Simulation summary

When a neutral copper vacancy (site 1 of 3) in Ba2Cu4GeSb3 [#115] (30-atom cell) is calculated with r²SCAN+SOC, the electronic DOS in a window of about ±0.4 eV centered on the Fermi energy is 0.381 states/eV per atom.